compound, symmetry, theory, remark, B/G, longitudinal sound velocity [km s⁻¹], shear wave velocity [km s⁻¹], Debye velocity [km s⁻¹], Debye temperature [K], minimum phonon thermal conductivity [W/m·K]
Bi₃Pd₂Sr₃, Cmcm, r2SCAN+rVV10, "metallic, and in good metals electrons carry most of the heat", 1.87, 3.35, 1.87, 2.09, 203, 0.42
PtSr₂Ba₂, C2/m, r2SCAN+rVV10, "metallic, and in good metals electrons carry most of the heat", 2.28, 2.21, 1.16, 1.30, 105, 0.19
In₃Sc₁₀Te₃, P6̄2m, DFT (r2SCAN), "metallic, and in good metals electrons carry most of the heat", 1.56, 5.07, 2.98, 3.30, 345, 0.76
Cr2RhB2, Immm, DFT (r2SCAN), "metallic, and in good metals electrons carry most of the heat", 1.74, 6.74, 3.85, 4.27, 583, 1.7
CrAlMgS₄, Imma, DFT (r2SCAN), -, 2.27, 6.90, 3.64, 4.06, 455, 1.1
La₂SF₄, P4₂/mnm, DFT (r2SCAN), -, 2.65, 5.15, 2.58, 2.90, 342, 0.90
Zn₂(HPO₃)₂·5H₂O, P1̄, DFT (r2SCAN), -, 2.26, 4.22, 2.23, 2.49, 346, 1.0
Nb₂Cs₃I₉, P6₃/mmc, r2SCAN+rVV10, -, 1.84, 2.24, 1.26, 1.40, 121, 0.22
Ti4Nb3Pd, Pmmm, DFT (r2SCAN), "metallic, and in good metals electrons carry most of the heat", 5.54, 4.85, 1.85, 2.10, 244, 0.72
AuRbTe, Pmma, r2SCAN+rVV10, -, 1.99, 2.22, 1.22, 1.35, 123, 0.24
SnLi, P2/m, DFT (r2SCAN), "metallic, and in good metals electrons carry most of the heat", 1.75, 3.63, 2.07, 2.30, 250, 0.58
Mo₂Er₂C₃, C2/m, DFT (r2SCAN), "metallic, and in good metals electrons carry most of the heat", 1.54, 5.89, 3.47, 3.85, 471, 1.2
SrAl₂O₇B₂, R3̄c, DFT (r2SCAN), -, 3.05, 7.38, 3.52, 3.96, 490, 1.4
AlRuCoHf, F4̄3m, DFT (r2SCAN), -, 1.71, 5.85, 3.35, 3.73, 457, 1.2
ZrLa₄P₅, I4, r2SCAN+rVV10, "metallic, and in good metals electrons carry most of the heat", 1.59, 5.37, 3.14, 3.49, 353, 0.75
Ga₈Pd₄Sr, I4/mmm, DFT (r2SCAN), "metallic, and in good metals electrons carry most of the heat", 2.22, 4.47, 2.37, 2.65, 309, 0.78
Sn₃InRh₄Ca₂, P4̄m2, DFT (r2SCAN), "metallic, and in good metals electrons carry most of the heat", 4.38, 4.25, 1.78, 2.01, 216, 0.57
Ga₂Ir₇Y₃, R3̄m, DFT (r2SCAN), "metallic, and in good metals electrons carry most of the heat", 2.29, 4.84, 2.55, 2.85, 327, 0.82
RhPdCu, P4/nmm, DFT (r2SCAN), "metallic, and in good metals electrons carry most of the heat", 2.71, 5.17, 2.57, 2.88, 361, 1.0
InSb₂Se₄Br, C2/m, r2SCAN+rVV10, -, 1.92, 3.06, 1.70, 1.89, 186, 0.39
CrCu₃Te₃S, R3m, DFT (r2SCAN), "metallic, and in good metals electrons carry most of the heat", 2.00, 3.18, 1.74, 1.94, 200, 0.44
LiNiCoF6, P42nm, r2SCAN+U, -, 2.14, 5.97, 3.20, 3.58, 484, 1.4
C24H24I2S2Si2, P-1, r2SCAN+rVV10, -, 2.98, 2.91, 1.40, 1.57, 208, 0.62
Ir₃W₂B₅, Imm2, DFT (r2SCAN), "metallic, and in good metals electrons carry most of the heat", 1.64, 6.13, 3.56, 3.95, 534, 1.5
Bi₂V₃P₆O₂₄, P1, r2SCAN+U, -, 1.96, 5.27, 2.90, 3.24, 409, 1.1
BiSn₃Sc₂, I4₁/amd, DFT (r2SCAN), "metallic, and in good metals electrons carry most of the heat", 2.12, 3.83, 2.06, 2.30, 235, 0.52
FeRbCl₃, C2/c, r2SCAN+U, -, 4.31, 2.76, 1.16, 1.31, 132, 0.32
Mn2GaCrO6, P1, r2SCAN+U, -, 2.68, 7.50, 3.74, 4.20, 581, 1.8
Ga₂LaCa, Amm2, DFT (r2SCAN), "metallic, and in good metals electrons carry most of the heat", 1.65, 4.20, 2.43, 2.70, 267, 0.56
6H-rubidium magnesium trifluoride, -, DFT (r2SCAN), -, 1.64, 5.45, 3.16, 3.51, 434, 1.1
PdNi₆Fe, P4/mmm, DFT (r2SCAN), "metallic, and in good metals electrons carry most of the heat", 2.20, 5.95, 3.16, 3.53, 469, 1.4
FeCo₂F₆, P4₂/mnm, r2SCAN+U, -, 3.40, 5.97, 2.75, 3.10, 404, 1.2